Simulation summary

r2SCAN+rVV10 run on NaLiAl2O4 (C2/m), neutral oxygen vacancy defect (Vac_O) (6-fold site), pure-element reservoirs, 32-atom supercell (remark: doubtful: it includes the strain energy of another functional's geometry) finished: defect formation energy = 7.5 eV
PBE run on Hf2CN (P4/mmm), neutral nitrogen vacancy defect (Vac_N), pure-element reservoirs, 32-atom supercell finished: defect formation energy = 3.6 eV
PBE run on ScIn3N4 (Pm-3m), neutral scandium vacancy defect (Vac_Sc), pure-element reservoirs, 32-atom supercell (remark: doubtful: it includes the strain energy of another functional's geometry) finished: defect formation energy = 8.5 eV
LDA run on PbSnO2 (P4mm), neutral tin vacancy defect (Vac_Sn), pure-element reservoirs, 32-atom supercell (remark: doubtful: it includes the strain energy of another functional's geometry) finished: defect formation energy = 3.1 eV
PBE run on Zn5S3Se2 (Cm), neutral interstitial selenium (Se_i), pure-element reservoirs, 30-atom supercell finished: defect formation energy = 2.4 eV
PBEsol run on In5Sn (R32), neutral indium vacancy defect (Vac_In) (next to 10 In and 2 Sn), 24-atom supercell at +2% equibiaxial strain parallel to (0001), Sn-rich growth conditions (remark: doubtful) finished: defect formation energy = 0.6 eV
PBEsol run on thorium oxide sulfide (ThOS) (P4/nmm), neutral copper interstitial (Cu_i), pure-element reservoirs, 24-atom supercell finished: defect formation energy = 1.8 eV
r²SCAN run on CeMg2Si2-type BaPd2As2, neutral hydrogen interstitial (H_i), pure-element reservoirs, 30-atom supercell finished: defect formation energy = 0.1 eV